Computed values

In5N4P (R3m) (+2% uniaxial strain along [11-20], other dimensions held) was studied in r2SCAN, where its electronic DOS in a window of about ±0.2 eV centered on the Fermi energy equals 0.065 states/eV per atom, its strain energy equals 3.655 meV/atom and its longitudinal stress in uniaxial tension (+) or compression (−) equals 3.556 GPa.
tetragonal Pt4 Sc5 Sn1 (P4/mmm, No. 123) was studied in LDA (VWN), where its electronic DOS in a window of about ±0.2 eV centered on the Fermi energy equals 0.666 states/eV per atom.